1. clean W(110) surface versus an a-HfO2 surface with 6.7 OH groups per nm², initial uptake of MoO2Cl2 after the inhibitor (dimethylamino)trimethylsilane (100 Pa; a layer with a one-molecule gap in each cell wherever it stays), precursor supplied at 10 Pa: transition-state theory on r²SCAN+rVV10 (no better than guessing on published processes) (remark: this method missed its lab check on sticking probabilities; first steps on ideal surfaces, not a film's selectivity; one patch of a glass that a learned potential made; this approach missed its lab check on selectivity; uptake on W(110) may be too high) log10 of the uptake selectivity for W(110) over HfO2 (ratio of rates) at 250 °C 0.0